With r2SCAN meta-GGA, we obtain for monoclinic Fe₂Y₃Ge₇ (space group C2/m) (remark: another defect is cheaper) a formation energy E_f of the most favorable swap defect between two different elements of 1.65 eV.
With r2SCAN+rVV10, we obtain for zinc-blende beryllium polonide(110) an electron affinity at the semilocal level of 2.97 eV and an IE (semilocal DFT) of 4.86 eV.
With the study of doping limits (r2SCAN+rVV10, against HSE06's band edges), we obtain for orthorhombic HgYCsSe₃ (space group Cmcm) an E_CBM − E_pin for n-type doping of 0.58 eV and a p-type pinning energy relative to the VBM of 0.00 eV.
With r2SCAN meta-GGA, we obtain for tetragonal Pd₉TiLa₂(113) (space group P4/mmm) a surface energy σ of 1.34 J m-2.
Calculations on monoclinic gallium niobate(001) (space group C2/m) with r2SCAN meta-GGA yield a VBM depth below vacuum of 7.22 eV.
Calculations on tetragonal In₃AgP₂Te₂(001) (space group P4̄m2) with r2SCAN meta-GGA (remark: on (001), next to Ag and Te) yield an E_ads(dissociated H₂, adjacent fragments, r2SCAN) of 1.80 eV.
Calculations on orthorhombic ordered In₀.₅Al₀.₅N(100) (space group Pna2₁) with r2SCAN meta-GGA yield a surface energy σ of 1.85 J m-2.
With the study of a defect (r2SCAN, against HSE06's band edges), we obtain for As at an interstitial site (Asᵢ) in monoclinic TaSnO₃ (space group C2) a ΔHf of the defect at EF = E_VBM + Eg/2 in its most favorable growth limit of -0.34 eV and a formation energy of the interstitial with the Fermi level at midgap, referenced to the pure element of -0.50 eV.
Calculations on stibioclaudetite (SbAsO3) (space group P21/c) with r2SCAN+D4 yield a vacuum level difference across the freestanding monolayer of 0.00 eV.
With r2SCAN meta-GGA, we obtain for the (101) facet of keutschite (Cu₂AgAsS₄) a surface energy σ of 0.37 J m-2.
Calculations on tetragonal HfSc₄N₄ (space group I4/m) with r2SCAN meta-GGA yield an average surface energy of the equilibrium crystal shape of 1.505 J m-2, a Wulff area fraction of the main facet family of 63 %, a flatness of the minimum-surface-energy crystal shape of 1.08, an elongation of the equilibrium morphology of 1, a sphericity of the equilibrium crystal shape of 0.83 and a formation energy of a 5 nm nanoparticle of -1.722 eV/atom.
Calculations on the (310) surface of SrAg9Zn2 (space group I41/amd) with GGA-PBEsol yield a surface energy σ of 0.98 J m-2.
Calculations on rhombohedral Zn₆Ag₁₂Mg (space group R3̄) with r2SCAN meta-GGA yield a ΔEf of -0.04 eV/atom.
Calculations on M'-fergusonite holmium tantalate(010) with r2SCAN meta-GGA (remark: 4f levels left out) yield a VBM depth below vacuum of 7.94 eV.
With HSEsol, we obtain for cubic SnPb₃Te₄ (space group Pm3̄m) a calculated direct gap Eg^dir of 0.24 eV, a density of 7.91 g/cm3 and an energy above the convex hull of competing phases of 6 meV atom⁻¹.
With r2SCAN+rVV10, we obtain for NaInS2 (space group R-3m) a formation energy E_f of the most favorable swap defect between two different elements of 1.43 eV.
With r2SCAN meta-GGA, we obtain for stannite-type CdCu₂GeTe₄(110) a r2SCAN molecular adsorption energy of H₂ of -0.19 eV.
Calculations on orthorhombic indium oxide (space group Pbcn) with r2SCAN meta-GGA yield a calculated bandgap of 1.58 eV. When In2O3 (bixbyite, Ia-3) is measured, the optical gap is 3.71 eV.
Calculations on Sr3AuZr4(AsO4)8 (space group P1) with GGA-PBEsol yield a bulk modulus B of 51 GPa.
Calculations on a Hg antisite on the S site (Hg_S) in monoclinic CdHg₂S₃ (space group Cc) with a hydrogen-like model (on r2SCAN+rVV10's band mass) (remark: a hydrogen-like estimate) yield a donor level below the CBM (DD-RSH-CAM) of 0.00 eV and a DD-RSH-CAM energy separation between the deepest defect level and the nearer of the VBM and CBM of 0.02 eV.
Calculations on Ti8ON3 (space group C2/m) with r2SCAN meta-GGA yield a V/N of 12.3 Å³ per atom.
Calculations on HP-SnPtLa with r2SCAN meta-GGA yield a bulk modulus B of 101 GPa.
With r2SCAN meta-GGA, we obtain for the (112) surface of GdV2O4 (space group I41/amd) a surface energy σ of 1.56 J m-2.
With r2SCAN meta-GGA, we obtain for cubic InNi₃(110) (space group Pm3̄m) a vacuum work function of 4.32 eV.